{"compound": "Ba₃SrIr₄", "space_group": "Pm", "method": "BEEF-vdW", "DOS near EF (about ±0.4 eV) [states/eV per atom]": 0.621, "E_mix (ref. BaIr and SrIr, both Pnma) [meV atom⁻¹]": 3.699}
{"compound": "Ta₇Mo", "space_group": "P4/mmm", "system": "Hf substitutional on Mo (HfMo), on 1 of 4 sublattice sites", "method": "GGA-PBEsol", "DOS near EF (about ±0.4 eV) [states/eV per atom]": 1.213}
{"compound": "TiNbCo5Al", "space_group": "P4/mmm", "system": "Zr substituting for Ti, 1 in 4", "method": "r2SCAN+rVV10", "DOS near EF (about ±0.4 eV) [states/eV per atom]": 0.431, "degree of spin polarisation around EF [%]": -12.60, "net spin magnetization integrated over the cell [μ_B]": 4.054, "highest spin magnetic moment among all atomic sites [μ_B]": 1.213}
{"compound": "Sc₂PdCuAl₄", "space_group": "Amm2", "method": "HSEsol", "DOS near EF (about ±0.4 eV) [states/eV per atom]": 0.247}
{"compound": "gamma titanium aluminide", "system": "Lu substitutional on Ti (LuTi), on 1 of 16 sublattice sites", "method": "r²SCAN", "DOS near EF (about ±0.4 eV) [states/eV per atom]": 0.813}
{"compound": "MnPd7", "space_group": "Fm-3m", "system": "Cu substituting for Pd (next to 12 Pd), 1 in 28", "method": "GGA-PBEsol", "remark": "not the ground state", "DOS near EF (about ±0.4 eV) [states/eV per atom]": 1.206, "degree of spin polarisation around EF [%]": 0.10, "highest spin magnetic moment among all atomic sites [μ_B]": 4.089}
{"compound": "Ti₂Pd₃Te₈Se₂", "space_group": "P3m1", "method": "HSE06+D3(BJ)", "DOS near EF (about ±0.4 eV) [states/eV per atom]": 0.429}
{"compound": "Nb6SnS8", "space_group": "P-3", "method": "optB86b-vdW", "DOS near EF (about ±0.4 eV) [states/eV per atom]": 0.341}
{"compound": "Y2RhPd", "space_group": "I4/mmm", "method": "GGA-PBEsol", "DOS near EF (about ±0.4 eV) [states/eV per atom]": 0.529, "polycrystalline shear modulus in the Voigt-Reuss-Hill approximation [GPa]": 37.78, "VRH Young's modulus [GPa]": 101.7, "VRH Poisson's ratio": 0.346, "longitudinal sound velocity vl (polycrystalline) [km s⁻¹]": 4.476, "shear sound speed (polycrystalline) [km s⁻¹]": 2.171}
{"compound": "In₃Se₄", "space_group": "R3̄m", "system": "Pd substitutional on In (PdIn) (3-fold site), on 1 of 12 sublattice sites", "method": "r²SCAN", "DOS near EF (about ±0.4 eV) [states/eV per atom]": 0.204}
{"compound": "diplatinum silicide", "space_group": "P31m", "system": "Fe substitutional on Si (FeSi) (9-fold site), on 1 of 9 sublattice sites", "method": "r²SCAN", "DOS near EF (about ±0.4 eV) [states/eV per atom]": 0.258, "degree of spin polarisation around EF [%]": -1.45, "net spin magnetization integrated over the cell [μ_B]": 4.472, "highest spin magnetic moment among all atomic sites [μ_B]": 3.523}
{"compound": "Y₃Ag₂Al₇", "space_group": "C2/m", "method": "HSE", "DOS near EF (about ±0.4 eV) [states/eV per atom]": 0.290}
{"compound": "CuAl₄", "space_group": "I4/mmm", "system": "Ge substitutional on Al (GeAl) (next to 12 Al), on 1 of 20 sublattice sites", "method": "optB88-vdW", "DOS near EF (about ±0.4 eV) [states/eV per atom]": 0.326}
{"compound": "cubic BaNbO₃", "system": "Ge substitutional on Nb (GeNb), 25% Ge doping", "method": "OFR2", "DOS near EF (about ±0.4 eV) [states/eV per atom]": 0.299}
{"compound": "NiAs-type IrSb", "system": "Ru substitutional on Ir (RuIr), on 1 of 24 sublattice sites", "method": "optB86b-vdW", "DOS near EF (about ±0.4 eV) [states/eV per atom]": 0.500}
{"compound": "Fe2AlSi", "space_group": "Pm-3m", "system": "neutral Si-on-Al antisite (8-fold site), 32-atom cell", "method": "GGA-PBEsol", "DOS near EF (about ±0.4 eV) [states/eV per atom]": 0.787}